First-principles data

DFT-r2SCAN run on TbCrB4 [Pbam] finished: zz component of the Cr electric-field-gradient tensor in its principal axis system = 2.42 ×10²¹ V/m², electric field gradient asymmetry η at the chromium nucleus = 0.55, size of the Cr NMR quadrupolar coupling CQ = 8.77 MHz, highest NQR transition frequency for Cr = 4.60 MHz